Computed values

Compound	Case	Theory	Remark	Result
Si(110) (rest of the surface covered with H)	reaction SiH2Br2(g) → SiH2Br* + Br* (dissociative adsorption) at two bonded surface atoms (bare Si and bare Si), A_cell = 1.25 nm²	RPBE//r2SCAN+rVV10	not checked against measurements	adsorption energy before reaction (negative if bound) 0.19 eV; reaction energy (from the separated reactants to the product) -1.47 eV
silanol-terminated SiO2(101) in the α-cristobalite structure, α_OH = 4.9 OH/nm² (single silanols only)	reaction O-H* + Hf(MeCp)2Me(OMe) → O-Hf(MeCp)2(OMe)* + CH4 (first ligand exchange), in-plane supercell area 1.63 nm²	RPBE//r2SCAN+rVV10	not checked against measurements	adsorption energy before reaction (negative if bound) 0.27 eV; reaction energy (from the separated reactants to the separated products) -1.38 eV; reaction energy (from the separated reactants to the separated products, at the best site found) -1.41 eV; reaction energy (from the separated reactants to the adsorbed products, before desorption) -1.09 eV; desorption energy of the gaseous product -0.30 eV